Cd1 Cl6 Pd1 Rb2 (Fm-3m) by r2SCAN+rVV10 => total magnetic moment per atom 0.00 μB/atom